DFT results

formula; space group; theory; result
monoclinic CeP2S7Tl2; P2_1/c, #14; r²SCANh; computed minimum direct energy gap 2.74 eV
A15 triniobium aluminide; Pm-3n, #223; r²SCAN-L; volume per atom 17.4 Å3/atom